Simulation summary

amidinate ligand transfer to the Ir(111) surface (AlH(Me-amd)* → AlH* + Me-amd*) (Me-amd: N,N'-dimethylacetamidinate) was studied in rev-vdW-DF2, where its aluminum-nitrogen distance in the activated complex (bond being broken) equals 2.58 Å, its modulus of the imaginary harmonic frequency of the transition structure on a rigid slab equals 140 1/cm, its net Bader charge of the adsorbate at the transition state equals 1.03 e and its ZPE correction to the forward barrier equals 0.01 eV.
Within rev-vdW-DF2, Al(Me-amd)I2(ads) → AlI2(ads) + Me-amd(ads) on IrAl(110) (Al/Ir-terminated) (Me-amd: N,N'-dimethylacetamidinate) is found to have an aluminum-nitrogen distance in the activated complex (bond being broken) of 2.86 Å, a modulus of the imaginary harmonic frequency of the transition structure on a rigid slab of 82 1/cm, a net Bader charge of the adsorbate at the transition state of 0.02 e and a ZPE correction to the forward barrier of -0.02 eV.
Within rev-vdW-DF2, the formation of Al(CH3)* and N(CH3)2* from Al(N(CH3)2)(CH3)* on the Al-terminated γ-TiAl(110) slab is found to have an aluminum-nitrogen distance in the activated complex (bond being broken) of 3.37 Å, a modulus of the imaginary harmonic frequency of the transition structure on a rigid slab of 63 1/cm, a net Bader charge of the adsorbate at the transition state of -0.87 e and a ZPE correction to the forward barrier of -0.04 eV.
the reaction Al(N(CH3)2)2(Cp)* → Al(N(CH3)2)(Cp)* + N(CH3)2* on Al-terminated θ-CuAl2(001) was studied in rev-vdW-DF2, where its aluminum-nitrogen distance in the activated complex (bond being broken) equals 2.87 Å, its modulus of the imaginary harmonic frequency of the transition structure on a rigid slab equals 95 1/cm, its net Bader charge of the adsorbate at the transition state equals -1.37 e and its ZPE correction to the forward barrier equals -0.05 eV.
Within rev-vdW-DF2, Al(Me-amd)(C2H5)2(ads) → Al(C2H5)2(ads) + Me-amd(ads) on Al3Sc(111) (Al/Sc-terminated) (Me-amd: N,N'-dimethylacetamidinate) is found to have an aluminum-nitrogen distance in the activated complex (bond being broken) of 2.91 Å, a modulus of the imaginary harmonic frequency of the transition structure on a rigid slab of 78 1/cm, a net Bader charge of the adsorbate at the transition state of -0.90 e and a ZPE correction to the forward barrier of -0.05 eV.
the reaction Al(N(CH3)2)* → Al* + N(CH3)2* on Al/Ni-terminated NiAl(110) precovered with 6.4 O per nm² (in-plane cell area 0.94 nm²) was studied in rev-vdW-DF2 (remark: the surface itself rearranges; the search may have missed a lower arrangement of the layer), where its aluminum-nitrogen distance in the activated complex (bond being broken) equals 3.04 Å, its modulus of the imaginary harmonic frequency of the transition structure on a rigid slab equals 65 1/cm, its net Bader charge of the adsorbate at the transition state equals 0.72 e and its ZPE correction to the forward barrier equals -0.03 eV.
Within rev-vdW-DF2, AlH2(N(CH3)2)(ads) → AlH2(ads) + N(CH3)2(ads) on RhAl(110) (Al/Rh-terminated) is found to have an aluminum-nitrogen distance in the activated complex (bond being broken) of 2.72 Å, a modulus of the imaginary harmonic frequency of the transition structure on a rigid slab of 129 1/cm, a net Bader charge of the adsorbate at the transition state of 0.21 e and a ZPE correction to the forward barrier of -0.01 eV.
the reaction Al(Me-amd)(CH3)* → Al(CH3)* + Me-amd* on Ru(10-11) (Me-amd: N,N'-dimethylacetamidinate) was studied in rev-vdW-DF2, where its aluminum-nitrogen distance in the activated complex (bond being broken) equals 2.50 Å, its modulus of the imaginary harmonic frequency of the transition structure on a rigid slab equals 42 1/cm, its net Bader charge of the adsorbate at the transition state equals 0.68 e and its ZPE correction to the forward barrier equals -0.02 eV.
the reaction Al(N(CH3)2)(CH3)* → Al(CH3)* + N(CH3)2* on Mo(111) was studied in rev-vdW-DF2, where its aluminum-nitrogen distance in the activated complex (bond being broken) equals 2.77 Å, its modulus of the imaginary harmonic frequency of the transition structure on a rigid slab equals 65 1/cm, its net Bader charge of the adsorbate at the transition state equals -0.09 e and its ZPE correction to the forward barrier equals -0.05 eV.
the surface reaction AlH2(N(CH3)2)(ads) → AlH2(ads) + N(CH3)2(ads) on W(110) was studied in rev-vdW-DF2, where its aluminum-nitrogen distance in the activated complex (bond being broken) equals 2.81 Å, its modulus of the imaginary harmonic frequency of the transition structure on a rigid slab equals 132 1/cm, its net Bader charge of the adsorbate at the transition state equals -0.13 e and its ZPE correction to the forward barrier equals -0.05 eV.
the reaction Al(N(CH3)2)3* → Al(N(CH3)2)2* + N(CH3)2* on Al-terminated RuAl(100) was studied in rev-vdW-DF2, where its aluminum-nitrogen distance in the activated complex (bond being broken) equals 3.14 Å, its modulus of the imaginary harmonic frequency of the transition structure on a rigid slab equals 137 1/cm, its net Bader charge of the adsorbate at the transition state equals -0.53 e and its ZPE correction to the forward barrier equals -0.05 eV.